Ni₂RuMo (space group I4̄m2, #119) / MACE-MPA-0 (machine-learned potential) / bulk modulus 242 GPa
CrCoNi2 (space group P4/mmm) / DFT-PBEsol (remark: doubtful) / bulk modulus 230 GPa
Ba₂GeTe₅ (space group Cm, #8) / PET-OMat-S (machine-learned potential) / bulk modulus 20 GPa
Cd₂Rh₃Nb (space group P4/mmm, #123) / DFT-PBEsol / bulk modulus 177 GPa